The reaction Si-O + CH3OH → Si-OCH3 + H-O of one molecule with one Si-O bond in amorphous-phase HfSiO₄ (average of 3 typical bonds) was studied in rev-vdW-DF2 on r²SCAN+rVV10 geometries (remark: barely checked against measurements; a learned potential made the glass; probably about 0.2 eV too low, to judge by coupled cluster on molecules; the search is unsure in glasses with a metal; at some sites the attacked bond doesn't fully break; at some sites a higher saddle may lie on the way), where its transition-state energy (relative to the free gas and the empty glass) equals 1.95 eV. Sb_6/H:Si(100)-(2×1), each dimer atom singly H-capped (lowest-energy flat-lying configuration) was studied in r²SCAN+rVV10 (remark: the flat form isn't level), where its shortest Sb-Sb distance within the cluster equals 2.66 Å, its shortest distance to a surface H atom equals 3.00 Å, its net Bader charge on the cluster equals 0.09 e, its net Hirshfeld spin moment on the cluster equals 0.1 μB and its adhesion energy against the free cluster frozen in this shape (positive if bound) equals 0.72 eV. Nb migration by the vacancy mechanism in Ti2AlN [P63/mmc] (on Al's site, paired with a vacancy of Al) was studied in r²SCAN (remark: not checked against measurements), where its solute-vacancy binding energy (positive if they attract) equals 0.04 eV. diamond-structure Ge (Fd-3m) in which O replaces 1.56% of the atoms (N_O = 6.8×10²⁰ cm⁻³) (periodic array of neutral dopants, at the undoped r2SCAN lattice, site symmetry mm2, no spin-orbit coupling, conduction band edge taken at L) was studied in LAK on r²SCAN geometries (remark: not checked against measurements; another form is close in energy, and other methods may prefer it; other states lie between the host-like edges), where its theoretical change in the band gap on doping (between the host-like band edges) equals 0.012 eV. Si₂H₆(ads) → SiH₃SiH₂(ads) + H(ads) on Si-terminated NbSi₂(101̄2), CH₃-precovered at 7.8 nm⁻² (1.53 nm² surface supercell) was studied in harmonic transition-state theory on optB88-vdW//rev-vdW-DF2 (remark: the same calculation in rev-vdW-DF2 missed its lab check on clean surfaces' barriers; the surface itself rearranges; the layer rearranges into a higher form than its reference, and a lower one may exist; may include a further rebuilding of the surface; only an estimate, as no saddle converged), where its log10 of the backward rate constant in s⁻¹ (300 °C, per site at unit coverages) equals 5.7. Within BEEF-vdW on rev-vdW-DF2 geometries, an ordered monolayer of the phosphonic acid C6H6F9O3P (R-PO(OH)2 → RPO3H* + ½ H2, R = 1H,1H,2H,2H-perfluorohexyl) on bare Al(111) substrate (3.63 × 10¹⁴ molecules/cm², 1 per cell) (remark: this kind of calculation missed its lab check; such changes were mostly too negative; a thicker slab binds a little more weakly) is found to have a change in work function on coating of 0.03 eV. a bilayer of α-In₂Se₃-type In₂S₃, top layer fourfold side down and bottom layer fourfold side up, sliding from AcBbA BcCaB to AcBbA CaAbC stacking (ε_biaxial = +4%, registry given bottom first, anions in caps) was studied in rev-vdW-DF2 (remark: the same calculation in r2SCAN+rVV10 missed its lab check), where its width of a shear domain wall (Frenkel-Kontorova model) equals 2.85 nm. An O atom (bonded to 3 Ga at 1.86 to 1.89 Å) in amorphous In-Ga-O with In:Ga = 1:5 (defect-free quenched configuration #3) was studied in r²SCAN with semicore states (remark: such values missed their lab check; a learned potential made the glass), where its quadrupole coupling C_Q of ¹⁷O equals 5.39 MHz. Within r²SCAN+rVV10, nonpolar orthorhombic Pbcn Hf₀.₅Zr₀.₅O₂ co-doped with 6.25% La on the cation sublattice and 3.12% Cl on the anion sublattice (fully relaxed Hf₁₅Zr₁₅La₂O₆₂Cl₂ supercell, one special quasi-random structure) is found to have a volume per cation site of 37.20 Å³. Within ωB97M-V//r²SCAN+rVV10, the reaction Co(CO)3(NO) → Co(CO)2(NO)* + CO (neutral ligand's displacement) on α-cristobalite SiO₂(101) with 4.9 single Si-OH groups per nm² (surface cell area 1.63 nm²) (remark: not checked against measurements; its electronic state is in doubt) is found to have an activation barrier (from the adsorbed state) of 1.03 eV, a transition-state energy (relative to the separated reactants) of 0.52 eV, a reverse barrier (from the adsorbed products) of 0.35 eV and an overall barrier (largest rise from any state to a later one, desorption included) of 1.03 eV. Al in an interstitial site at the (112̄1) twin boundary of WC-structured TaN (1 solute atom per 0.66 nm²) was studied in r²SCAN (remark: not checked against measurements), where its segregation energy from an interstitial site in bulk TaN (negative if bound) (most stable site) equals -5.71 eV. Within r²SCAN ΔSCF on r²SCAN+rVV10 geometries, a surface Zn atom (bonded to 3 O, and to C of the adsorbate; 1.0 Å below the adsorbate-free surface's top heavy atom) beside reacted AlMe3 (split into C2H6Al (on O) and CH3 (on Zn)) on hydroxylated wurtzite ZnO(0001) (5.6 bridging OH/nm²) (adsorbed at a surface density of 0.92 × 10¹⁴ per cm²) (remark: its lab check passed, but had no case like this; the slab has an unscreened polarization field; other products may be lower) is found to have a final-state (screening) part of the Zn 2p3/2 shift (relative to the substrate's own line) of -0.20 eV. F on O's site in amorphous InGaZnO4 was studied in r²SCAN (remark: a learned potential made the glass; not checked against measurements; some of the neutral vacancies are shallow in r2SCAN, and may ionise in a larger cell), where its standard deviation over sites of the Fermi level, counted upwards from the conduction band minimum, at which the ion takes two electrons and parts into a neutral O vacancy and a distant ion (charge +1) equals 0.21 eV. Fe on Al's site in InAl3P4 [P-43m] (an ordered alloy) was studied in r²SCAN with HSE06 band edges (remark: not converged with the cell's size; less sure for a partly filled d or f shell; a charge may not be stable; the host's gap may be too narrow; this method missed its lab check), where its transition level above valence band (+1/0) equals 0.09 eV and its transition level below conduction band (+1/0) equals 2.31 eV. A pair made of Mg replacing Hf and a vacant O site in ZrHfO₄ [Pc] (O position, neighbour shell 2 Hf + 1 Zr averaging 2.11 Å, spin moment 1 μB at q = +1, 0 μB at q = 0) was studied in HSE06 (remark: one charge is never the lowest (negative U)), where its mass-weighted displacement ΔQ between the charge states (+1/0) equals 2.75 amu^½ Å and its largest displacement of an atom between the charge states (+1/0) equals 0.18 Å. Within r²SCAN, one S atom captured by the Si monovacancy in orthorhombic Ni₂Si [Pnma] (S at a site neighboring 9 Ni) (remark: rough, from a coarse k-mesh) is found to have a relaxation volume of 1.9 Å³. HCHO* dissociation to CH₂* and O* on Ir(111) with 1.9 preadsorbed methylcyclopentadienyl groups per nm² (1.61 nm² surface supercell) was studied in harmonic transition-state theory on RPBE//rev-vdW-DF2 (remark: any barrier to entering the layer is left out), where its log10 of the reaction probability per collision from the gas (300 °C, if the layer doesn't block it) equals -13.0. Within HSE06, C_O-H complex near the a-SiO₂/a-InGaZnO₄ interface (z = 6.7 Å into amorphous InGaZnO₄, with z = 0 at interface 2) (remark: one site in one model; a metastable level; the glass itself may hold the carrier; includes a wider rearrangement of the stack; an unsure charge correction; this method missed its lab check) is found to have a transition level above valence band of amorphous InGaZnO4 (+4/+3) of 2.01 eV. Within PBEsol, randomly distributed substitutional W on Ni sites in cubic NiSi₂ [Fm3̄m] (12.1 defects per 100 lattice sites, i.e. 36% of the Ni sublattice) (remark: many defects may have changed form on relaxing; a cell changed shape, which a film might not allow; not fully relaxed) is found to have a shortest distance from W to the nearest W of 2.94 Å, a shortest distance from W to the nearest Ni of 2.88 Å, a shortest distance from W to the nearest Si of 2.35 Å, a shortest distance from Ni to the nearest Ni of 2.82 Å, a shortest distance from Ni to the nearest Si of 2.14 Å and a shortest distance from Si to the nearest Si of 2.27 Å. a bilayer of PtSSe (Se-Pt-S from the bottom) on H-MoTe2 in AbA BcA stacking (site letters run upward, cations lowercase and anions uppercase, layers constrained to equal in-plane lattice constants) was studied in LDA (remark: not checked against measurements), where its valence band maximum relative to the vacuum above equals -5.995 eV and its conduction band minimum relative to the vacuum above equals -5.087 eV. hydrogen adatom on Al-terminated RuAl(100) bearing 11.2 preadsorbed hydrogen atoms per square nanometre (1.61 nm² surface supercell) was studied in rev-vdW-DF2 (remark: this method missed its lab check on clean surfaces), where its formation energy (against H2(g)) equals -0.23 eV. SnS-structured monolayer SnSe (at -4% biaxial strain, in a form that is relaxed from a start with the two planes slid opposite ways, and the metals close together between the chalcogens, on the polar form's lattice) was studied in PBEsol (remark: not checked against measurements; the gap closes, so it's sensitive to the k-mesh; it has no polar well), where its energy relative to the polar form equals 274.90 meV per 4-atom cell. Cl in an interstitial position in rutile TiO₂ (at the chemical-potential limit giving the lowest formation energy, Δμ(Cl) = -1.2 eV (elemental reference)) was studied in r²SCAN with HSE06 band edges (remark: a lower state may be missing; an unsure finite-size correction; the guest may have taken a host atom's site; not checked against measurements), where its formation energy with Fermi level at valence band top (charge +5) equals -1.52 eV. A pair made of Lu replacing Hf and S replacing O in monoclinic HfO₂ [P2₁/c] (charge 0, spin 1/2, on the O site with 3 Hf at a mean 2.08 Å, about C1 symmetry, nucleus: O with 2 Hf at 2.02 to 2.08 Å and 1 Lu at 2.17 Å, 3.06 Å from the atom with the most spin) was studied in HSE06 (remark: this charge is never the stable one), where its net p spin on the atom (in its PAW sphere) equals 0.014 electrons.